Calculated properties

formula & symmetry & system & theory & result \\
\hline
NaEu(C2O4)(SO3)·3H2O & P-1 & - & r²SCAN+rVV10 & bulk modulus 37 GPa \\
BaAgTeSe3 & P2_1/m & - & r²SCAN+rVV10 & mean Bader charge (Ag) 0.25 e; mean Bader charge (Ba) 1.45 e; mean Bader charge (Te) 0.61 e; mean Bader charge (Se) -0.77 e \\
EuGdCuS3 & Cmcm & - & DFT (r2SCAN) & mean Bader basin volume (Eu) 20.0 Å³; mean Bader basin volume (Gd) 16.1 Å³; mean Bader basin volume (Cu) 13.1 Å³; mean Bader basin volume (S) 26.7 Å³ \\
Ba3Ge4P6 & P2_1/m & - & r²SCAN+rVV10 & hole mass (along b) 0.45 m_e; hole mass (at 4° from c) 0.75 m_e; hole mass (at 4° from the normal to the bc plane) 0.99 m_e \\
RhRuF6 & R-3 & - & DFT (r2SCAN) & distance to the next valence band of its spin 0.00 eV \\
Ni5AuSe8 & F-43m & Mössbauer signal from 197Au nuclei & DFT (r2SCAN) & quadrupole splitting (Au) 0.00 mm/s \\
Na2TlGdI6 & C2 & - & r²SCAN+rVV10 shifted to the HSE06 gap & onset of direct absorption at 1 per μm 4.15 eV; calculated onset above band gap 0.39 eV; onset of direct absorption at 10 per μm 5.07 eV; direct absorption at 589 nm 0.00 per μm; efficiency of an ideal solar cell 0.5 μm thick by direct absorption 0.0 % \\
Ca3AgSn3Bi2 & P-62m & - & r²SCAN+rVV10 & interband ε2 (3 eV) 13; interband ε2 (5 eV) 7.4 \\